At the HISS level, a neutral iridium-on-titanium antisite in rhombohedral Ti₃Nb₃Ir₂ (R32, no. 155) (32-atom supercell) shows a near-Fermi-level density of states (DOS, window half-width ≈ 0.4 eV) of 0.531 states/eV per atom. According to HSE06, a neutral gallium-on-palladium antisite (site 2 of 3) in tetragonal La₂Pd₄CuGa₃ (P4̄m2, no. 115) (30-atom supercell) has a near-Fermi-level density of states (DOS, window half-width ≈ 0.4 eV) of 0.502 states/eV per atom. At the HSE06 level, Ir substituting for Cu (site 1 of 3) in Cu2C3S3 (P-1) (1 in 8) (remark: doubtful: the cells may be in different spin or electronic states, so their differences needn't come from the stated change) shows a near-Fermi-level density of states (DOS, window half-width ≈ 0.4 eV) of 0.127 states/eV per atom. At the r²SCAN+D3(BJ) level, a substitutional antimony impurity at the iridium site in cubic Ba₂Ir₃O₉ (I23, no. 197) (on 1 of 6 sublattice sites) shows a near-Fermi-level density of states (DOS, window half-width ≈ 0.4 eV) of 0.446 states/eV per atom. At the optB88-vdW level, monoclinic Pt₆Cu₅Al (C2/m, no. 12) shows a near-Fermi-level density of states (DOS, window half-width ≈ 0.4 eV) of 0.591 states/eV per atom. According to rMS-RPBEl, Pt3Pd7 (P-1) has a near-Fermi-level density of states (DOS, window half-width ≈ 0.4 eV) of 1.605 states/eV per atom. At the MS-B86bl level, a neutral aluminum-on-titanium antisite (site 5 of 5) in trigonal TiAl (P3m1, no. 156) (40-atom supercell) shows a near-Fermi-level density of states (DOS, window half-width ≈ 0.4 eV) of 0.833 states/eV per atom. According to r²SCAN, a neutral N vacancy in Sc2HfN2 (R-3m) (35-atom cell) has a near-Fermi-level density of states (DOS, window half-width ≈ 0.4 eV) of 0.582 states/eV per atom. At the OFR2 level, a neutral O interstitial in V3Pd2 (I4/mmm) (25-atom cell) shows a near-Fermi-level density of states (DOS, window half-width ≈ 0.4 eV) of 0.859 states/eV per atom. According to GGA-PBEsol, monoclinic V₂RuIrRh₈ (C2/m, no. 12) has a near-Fermi-level density of states (DOS, window half-width ≈ 0.4 eV) of 0.923 states/eV per atom, a G_VRH of 173.2 GPa, a Hill-averaged Young's modulus of 434.7 GPa, a frequency of the highest optical mode at Γ in the computed cell of 273.6 1/cm, an energy relative to the composition-weighted average of VIrRh₄ and VRuRh₄ in their Cmmm forms of -0.893 meV/atom and a Voigt-Reuss-Hill Poisson ratio ν_VRH of 0.255. According to HSE06+D3(BJ), a substitutional bromine impurity at the selenium site (site 7 of 10) in trigonal ZrSnPt₃Se₁₀ (P3m1, no. 156) (on 1 of 30 sublattice sites) has a near-Fermi-level density of states (DOS, window half-width ≈ 0.4 eV) of 0.182 states/eV per atom. According to GGA-PBEsol, a sheet of Nb3ReSe8 has a near-Fermi-level density of states (DOS, window half-width ≈ 0.4 eV) of 0.448 states/eV per atom, a spin polarization around the Fermi energy of 0.43 % and a largest single-site spin moment (m_max) of 0.036 μB. At the GGA-PBEsol level, a neutral indium vacancy in trigonal Sr₂AuIn₆ (P3̄, no. 147) (27-atom supercell) shows a near-Fermi-level density of states (DOS, window half-width ≈ 0.4 eV) of 0.478 states/eV per atom. According to r²SCAN+SOC, TiCoNi2Al4 (P4/mmm) has a near-Fermi-level density of states (DOS, window half-width ≈ 0.4 eV) of 0.534 states/eV per atom. According to r²SCAN+SOC, a neutral aluminum vacancy (next to 8 Al, 2 Mo and 2 W) in orthorhombic TiWMoAl₉ (Fmm2, no. 42) (36-atom supercell) has a near-Fermi-level density of states (DOS, window half-width ≈ 0.4 eV) of 0.240 states/eV per atom. According to GGA-PBEsol, Cr substituting for Nb in NbPt2 (Immm) (1 in 9) has a near-Fermi-level density of states (DOS, window half-width ≈ 0.4 eV) of 0.574 states/eV per atom, a spin polarization around the Fermi energy of 0.66 % and a largest single-site spin moment (m_max) of 1.696 μB.